Computed values

Crystal  System  Method  Remark  Result
4H-polytype SiC, (0001) surface with bilayer steps, remaining dangling bonds terminated by H  reaction SiH4(g) → SiH3* + H* (dissociative adsorption) at two neighbouring atoms of a step's edge (bare C and bare C), cell cross-section 2.62 nm² parallel to the surface  rev-vdW-DF2//r2SCAN+rVV10  not checked against measurements  adsorption energy before reaction (negative if bound) -0.22 eV; reaction energy (from the separated reactants to the product) -3.86 eV
OH-terminated a-SiO$_{2}$, 4.1 OH/nm²  etch step (*O)3SiF + HCl(g) → (*O)2SiClF + *OH (HCl breaking the Si-O back bond), four-coordinate silicon site, initial bond distances 1.58 Å to fluorine and 1.60, 1.61 and 1.63 Å to oxygen, 1.45 nm² cell  HSE06-D3(BJ)//r2SCAN+rVV10  not checked against measurements; one patch of a glass that a learned potential made; one site of one small amorphous model; the reference surface relaxed to a lower form; the surface is metastable, as it has a lower form  adsorption energy before reaction (negative if bound) -0.33 eV; reaction energy (from the separated reactants to the product) -0.73 eV
otherwise H-covered Si(001)-2×1  reaction SiHCl3(g) → SiHCl2* + Cl* (dissociative adsorption; SiHCl2 goes to the Sn atom and Cl to the Si atom) at the two atoms of one dimer (bare Si and bare Sn), 2.36 nm² cell  r2SCAN+rVV10  not checked against measurements  adsorption energy before reaction (negative if bound) -0.40 eV; reaction energy (from the separated reactants to the product) -1.86 eV
chlorinated monoclinic HfO2(-111), with 9.2 Cl per nm²  ligand transfer Cl* + BBr3 → Br* + BClBr2, which hands Br to a top Hf atom (originally bonded to 4 O and 3 Cl), 1.31 nm² cell  HSE06-D3(BJ)//r2SCAN+rVV10  not checked against measurements; includes the strain of a crowded layer  adsorption energy before reaction (negative if bound) -0.55 eV
β-Si3N4(0001) with 6.0 NH2 and 6.0 NH per nm²  reaction N-H* + ZrCp(NMe2)3 → N-Zr(C5H5)(NMe2)2* + HNMe2 (first ligand exchange), 1.50 nm² cell  RPBE//r2SCAN+rVV10  not checked against measurements  adsorption energy before reaction (negative if bound) 0.51 eV; reaction energy (from the separated reactants to the separated products) 0.65 eV; reaction energy (from the separated reactants to the separated products, at the best site found) 0.66 eV; reaction energy (from the separated reactants to the adsorbed products, before desorption) 2.33 eV
Si(111)-Cl surface  reaction SiCl2(g) + Cl* → SiCl3* (insertion in a surface bond) at a surface Si atom, cell cross-section 1.15 nm² parallel to the surface  HSE06-D3(BJ)//r2SCAN+rVV10 with a CCSD(T) cluster correction  not checked against measurements  adsorption energy before reaction (negative if bound) -0.33 eV; reaction energy (from the separated reactants to the product) -0.83 eV
hydroxylated α-Al$_{2}$O$_{3}$(0001) with 15.3 bridging OH/nm²  reaction O-AlMe2* + O3 → O-AlMe(CH2-OOOH)* (oxidant's insertion; following O-H* + AlMe3 → O-AlMe2* + CH4; the grafted Al is bonded to one O and one OH of the surface), cell cross-section 1.37 nm² parallel to the surface  r2SCAN+rVV10  not checked against measurements; an electron probably moves on adsorption; its electronic state is in doubt; the surface has already gained unpaired spins  adsorption energy before reaction (negative if bound) -1.01 eV
adsorbate-free Si(001)-2×1 with one Sb atom on the nearest crystallographically similar top site not bonded to the site  reaction SiH3CH3(g) → SiH2CH3* + H* (dissociative adsorption) at the two atoms of one dimer (bare Si and bare Si), cell cross-section 2.36 nm² parallel to the surface  RPBE//r2SCAN+rVV10  not checked against measurements  adsorption energy before reaction (negative if bound) -0.02 eV; reaction energy (from the separated reactants to the product) -1.68 eV
Si$_{0.5}$Ge$_{0.5}$(100)-(2×1) with one F per dimer atom  etch step (*Si)GeF3 + HF(g) → *SiH + GeF4(g) (HF breaking the last Ge-Si back bond; once the site has reacted with 2 F2), Ge site, starting bonds (Å): F 1.70, F 1.74, F 1.75, Si 2.38, cell 1.22 nm²  ωB97M-V//r2SCAN+rVV10  not checked against measurements; one random arrangement of the alloy  adsorption energy before reaction (negative if bound) -0.34 eV; reaction energy (from the separated reactants to the separated products) 0.06 eV; reaction energy (from the separated reactants to the adsorbed products, before desorption) -0.45 eV; desorption energy of the gaseous product 0.51 eV
(2×2) reconstruction of clean GaAs(111)A  reaction CBr4(g) → CBr3* + Br* (dissociative adsorption; CBr3 goes to the As atom and Br to the Ga atom) at two bonded surface atoms (bare Ga and bare As), cell cross-section 1.66 nm² parallel to the surface  r2SCAN+rVV10  not checked against measurements  adsorption energy before reaction (negative if bound) -0.62 eV; reaction energy (from the separated reactants to the product, at the best site found) -1.24 eV
fluorinated wurtzite ZnO(10$\bar{1}$0) with 11.9 F/nm²  ligand transfer F* + SnCl4 → Cl* + SnFCl3, which hands Cl to a top Zn atom (originally bonded to 4 F and 1 O), simulation cell with a 1.34 nm² cross-section parallel to the surface  rev-vdW-DF2//r2SCAN+rVV10  not checked against measurements; the surface is metastable, as it has a lower form  adsorption energy before reaction (negative if bound) -0.68 eV; reaction energy (from the separated reactants to the separated products) -0.22 eV; reaction energy (from the separated reactants to the adsorbed products, before desorption) -0.89 eV; desorption energy of the gaseous product 0.68 eV
InF3(01-12)  ligand transfer F* + SiCl2(CH3)2 → Cl* + SiFCl(CH3)2, which hands Cl to a top In atom (originally bonded to 6 F), 1.17 nm² cell  rev-vdW-DF2//r2SCAN+rVV10  not checked against measurements  adsorption energy before reaction (negative if bound) -0.38 eV; reaction energy (from the separated reactants to the separated products) -0.77 eV; reaction energy (from the separated reactants to the adsorbed products, before desorption) -1.10 eV; desorption energy of the gaseous product 0.32 eV
bare Ru(0001) facet  reaction H2 → H* + H* (dissociative adsorption), cell cross-section 1.01 nm² parallel to the surface  rev-vdW-DF2//r2SCAN+rVV10  not checked against measurements  adsorption energy before reaction (negative if bound) -0.51 eV; reaction energy (from the separated reactants to the product) -1.17 eV; reaction energy (from the separated reactants to the product, at the best site found) -1.22 eV
amorphous InGaZnO4 with 6.9 OH per nm²  reaction O-InCl2* + H2O → O-InCl(OH)* + HCl (co-reactant's ligand exchange; following O-H* + InCl3 → O-InCl2* + HCl; the grafted In is bonded to three O of the surface), 1.16 nm² cell  HSE06-D3(BJ)//r2SCAN+rVV10  not checked against measurements; one patch of a glass that a learned potential made  adsorption energy before reaction (negative if bound) -1.03 eV; reaction energy (from the separated reactants to the separated products) 0.68 eV
Cl-terminated Ge(001)-(2×1)  reaction SiH3(g) + Cl* → SiH3Cl(g) (abstraction by a radical) at a surface Ge atom, cell cross-section 2.56 nm² parallel to the surface  RPBE//r2SCAN+rVV10  not checked against measurements; an electron probably moves on adsorption; the surface has already gained unpaired spins  adsorption energy before reaction (negative if bound) -0.15 eV
clean anatase TiO$_{2}$(101)  etch step HCl(g) → Cl (on 1 Ti) + H (on 1 O) (HCl splitting its H-Cl bond, starting over Ti and O), simulation cell with a 1.16 nm² cross-section parallel to the surface  HSE06-D3(BJ)//r2SCAN+rVV10  not checked against measurements  adsorption energy before reaction (negative if bound) -0.57 eV; reaction energy (from the separated reactants to the product) -1.08 eV
clean GaN(10$\bar{1}$0)  etch step *GaCl + Cl2(g) → *GaCl-Cl + Cl (on 1 N) (Cl2 splitting its Cl-Cl bond; once the site has reacted with 1 Cl2), simulation cell with a 0.99 nm² cross-section parallel to the surface  r2SCAN+rVV10  not checked against measurements  adsorption energy before reaction (negative if bound) -0.82 eV
bare Cu(111) facet  reaction InMe3 → InMe2* + Me* (dissociative adsorption), cell cross-section 0.88 nm² parallel to the surface  r2SCAN+rVV10  not checked against measurements  adsorption energy before reaction (negative if bound) -1.14 eV; reaction energy (from the separated reactants to the product) -1.77 eV
CuCl$_{2}$(001) slab  ligand transfer Cl* + HCOOH → HCOO* + HCl, which hands HCOO to a top Cu atom (originally bonded to 4 Cl), simulation cell with a 1.67 nm² cross-section parallel to the surface  HSE06-D3(BJ)//r2SCAN+rVV10  not checked against measurements; a lower magnetic state may exist  adsorption energy before reaction (negative if bound) -0.23 eV; reaction energy (from the separated reactants to the separated products) 0.83 eV; reaction energy (from the separated reactants to the adsorbed products, before desorption) 0.60 eV; desorption energy of the gaseous product 0.24 eV